Calculated properties

Mo(NH$_{2}$)(CO)$_{4}$(ads) on β-Mo$_{2}$N(001) (Mo/N-term.) / rev-vdW-DF2 (remark: a ligand is bound by another atom than usual) / intramolecular Mo–O bond length of the adsorbed species 2.26 Å
the reaction SiH2I2* → SiHI2* + H* on Si-terminated tetragonal MoSi2(112) precovered with 6.5 Br per nm², 1.24 nm² cell / rev-vdW-DF2 (remark: this method missed its lab check on clean surfaces' barriers; the surface itself rearranges; the layer rearranges into a higher form than its reference, and a lower one may exist; the layer has a lower arrangement that the search missed) / reverse reaction barrier with respect to separately adsorbed products 1.49 eV
gaseous CuBr, name: copper monobromide / CCSD(T)//ωB97X-D3(BJ) / adiabatic electron affinity EA_ad 1.37 eV
heavily manganese-doped β-Ga$_{2}$O$_{3}$ (C2/m) with dopants occupying 4.17% of the gallium sites (1.6×10²¹ atoms/cm³), periodic array of neutral dopants, site beside 6 O, at the undoped r2SCAN lattice, site symmetry m, no spin-orbit coupling / LAK on r²SCAN geometries (remark: not checked against measurements; another form is close in energy, and other methods may prefer it) / ⟨E⟩ − E$_{VBM}$ of the lowest minority-spin Mn d conduction-band level 4.55 eV / E$_{min}$(Mn d, minority spin, CB) − E$_{VBM}$ 4.44 eV / upper edge of the lowest minority-spin Mn d band in the conduction band, above the VBM 4.66 eV / lowest minority-spin CB Mn d level occupation 0.0 % / manganese share of the lowest minority-spin Mn d band in the conduction band 88 %